Formula & Symmetry & experiment & Theory & ΔH$_f$ [eV atom⁻¹] \\
\hline
FeGa$_4$As$_4$Se & Cm & - & r2SCAN+rVV10 & -0.37 \\
LaCuTeS & P2$_1$/c & - & r²SCAN & -1.50 \\
KNb$_5$O$_{13}$ (potassium niobium oxide) & Pbcm & - & r²SCAN & -2.88 \\
Na2GeWN4 & Pc & - & r²SCAN & -0.54 \\
NaAg$_5$As (sodium silver arsenide) & P4/nmm & - & r2SCAN+rVV10 & -0.10 \\
AgSb$_2$S$_3$Br & P2$_1$/m & - & r²SCAN & -0.31 \\
CaPtRh$_2$O$_6$ (calcium platinum rhodium oxide) & C2/m & - & r²SCAN & -1.33 \\
SrPtRh$_2$O$_6$ (strontium platinum rhodium oxide) & Cmcm & - & r²SCAN & -1.34 \\
intermetallic Li$_2$AgAl & F$\bar{4}$3m & - & r2SCAN+rVV10 & -0.21 \\
Hg(SeCN)2 & P21/c & - & r2SCAN+D4 & 0.37 \\
K$_3$TmU$_3$O$_{12}$ (potassium thulium uranium oxide) & R$\bar{3}$m & - & r²SCAN & -3.17 \\
Li$_2$SeO$_4$·H$_2$O & P1 & Li2SeO4(H2O) (P21): formation enthalpy -1420 kJ/mol (single crystal, 298.15 K, solution calorimetry) & r²SCAN & -1.40 \\
YCuAs$_2$ (yttrium copper arsenide) & P4/nmm & - & r²SCAN & -0.93 \\
TlAuS & Cmcm & - & vdW-DF-cx & -0.20 \\
La$_4$PSe$_3$ & Pm$\bar{3}$m & - & r2SCAN+rVV10 & -2.20 \\
CaMgSn$_2$O$_6$ (calcium magnesium tin oxide) & R3 & - & r²SCAN & -2.38 \\